Calculations on tetragonal Al3Pt2Rh (110) (space group P4/mmm, no. 123) (6.2 Å film) with r2SCAN+SOC yield a workfunction of 4.96 eV.
With rVV10, we obtain for orthorhombic NiTiGe (010) (space group Pnma, no. 62) (7.4 Å film) a workfunction of 4.60 eV.
With HSE06, we obtain for the (11-20) surface of MgCo4Ga3 (space group R-3m) (8.1 Å film) a workfunction of 4.35 eV.
Calculations on a thin film exposing the (110) face of HgPt (about 8 Å thick, with Mn for the outermost Hg) with HSE06 yield a workfunction of 4.41 eV.
With WC, we obtain for the (100) surface of SrScSb (space group P4/nmm) (9.0 Å film) a workfunction of 2.26 eV.
Calculations on B2 uranium monoarsenide (110) (12.2 Å film) with r²SCAN yield a workfunction of 3.70 eV.
With LDA, we obtain for monoclinic AgMgF4 (001) (space group P21/c, no. 14) (8.1 Å film) a workfunction of 7.21 eV.
Calculations on trigonal Nb2ZrCN2 (10-10) (space group P-3m1, no. 164) (10.9 Å film) with optB88-vdW yield a workfunction of 4.34 eV.
With rMS-RPBEl, we obtain for tetragonal NiMnCaP2 (100) (space group I-4m2, no. 119) (7.5 Å film) (remark: doubtful) a workfunction of 3.69 eV.
With r2SCAN+rVV10, we obtain for the (10-11) surface of Ti2In2N (space group R-3m) (8.1 Å film) a workfunction of 3.62 eV.
With HSE06, we obtain for orthorhombic TaTi2Ge6 (001) (space group C222, no. 21) (20.2 Å film) a workfunction of 4.13 eV.
With rVV10, we obtain for cubic InPdPtY (110) (space group F-43m, no. 216) (11.8 Å film) a workfunction of 3.90 eV.
Calculations on tetragonal PtCaGeSi2 (100) (space group I4mm, no. 107) (6.4 Å film) with r²SCAN yield a workfunction of 4.21 eV.
Calculations on tetragonal Bi2RhCa (100) (space group P4/nmm, no. 129) (9.0 Å film) with LDA yield a workfunction of 4.01 eV.
With r²SCAN, we obtain for tetragonal NiMnYGe2 (100) (space group I-4m2, no. 119) (6.0 Å film) a workfunction of 4.05 eV.
Calculations on hexagonal NiPdCo4 (11-20) (space group P-6m2, no. 187) (6.3 Å film) with PBEsol yield a workfunction of 4.65 eV.
With r2SCAN+D3(BJ), we obtain for a two-dimensional crystal of monoclinic TaZr4S10 (space group C2/m, no. 12) (1 layer) a workfunction of 5.35 eV.
With PBEsol, we obtain for cubic SnCuSb (110) (space group F-43m, no. 216) (11.4 Å film) a workfunction of 4.34 eV.
With PBEsol, we obtain for a thin film exposing the (100) face of RbCuF3 (rubidium copper trifluoride) (about 12 Å thick) a workfunction of 6.04 eV.
With HISS, we obtain for trigonal In3AuCo (11-20) (space group P3m1, no. 156) (4.5 Å film) a workfunction of 4.28 eV.
With HISS, we obtain for orthorhombic SnCoTi (010) (space group Pnma, no. 62) (8.1 Å film) a workfunction of 4.20 eV.
Calculations on a sheet of WSeTe (space group C2/m) (4 layers) with HLE17 yield a workfunction of 5.83 eV.
With PBEsol, we obtain for tetragonal NiRu4Zr5 (110) (space group P4/mmm, no. 123) (9.1 Å film) a workfunction of 4.19 eV.
Calculations on orthorhombic Ga2Co3Ge2 (100) (space group Immm, no. 71) (7.8 Å film) with r²SCAN yield a workfunction of 4.76 eV.
With PBEsol, we obtain for the (101) surface of CaPd2Au4 (space group I4/mmm) (12.7 Å film) a workfunction of 5.01 eV.
Calculations on a neutral Pt vacancy (next to 4 Se and 2 Te) in a sheet of Pt2Se3Te (24-atom cell) with r2SCAN+D3(BJ) (remark: doubtful) yield a workfunction of 5.38 eV.
With HSE06, we obtain for tetragonal Pt8Hf (100) (space group I4/mmm, no. 139) (12.6 Å film) a workfunction of 5.22 eV.
With r²SCAN, we obtain for triclinic Cu2Ag7 (100) (space group P-1, no. 2) (14.4 Å film) (remark: doubtful: a label or description may not fit the structure that was computed) a workfunction of 4.12 eV.
Calculations on orthorhombic palladium monosilicide (110) (8.7 Å film) with r2SCAN+SOC yield a workfunction of 4.63 eV.
With HSE06, we obtain for rhombohedral LaCa2N2 (11-20) (space group R-3m, no. 166) (5.5 Å film) a workfunction of 2.22 eV.
Calculations on the (101) surface of Mg2TiAu3 (space group P4/mmm) (12.0 Å film) with MS-PBEl yield a workfunction of 3.92 eV.
With PBEsol, we obtain for the (100) surface of LaTiGe (space group P4/nmm) (8.2 Å film) a workfunction of 3.07 eV.